Simulation summary

(100) PtNi3Al4 surface (Cmmm, orthorhombic), thickness t = 5.8 Å by DFT (PBEsol) -> specific surface energy 2.29 J/m2
(110) Mn2NiAg surface (P4/mmm, tetragonal), thickness t = 8.1 Å by MACE-MPA-0 (machine-learned potential) -> specific surface energy 1.38 J/m2